Task: estimate the r²SCAN result for Ni2CoTa (Amm2).
Answer: energy released on N2 uptake 4.47 eV per molecule and first-step gravimetric N2 capacity 0.8 %

Task: estimate the r²SCAN result for Mn5Co (Cmmm).
Answer: energy released on N2 uptake 3.10 eV per molecule and first-step gravimetric N2 capacity 3.1 %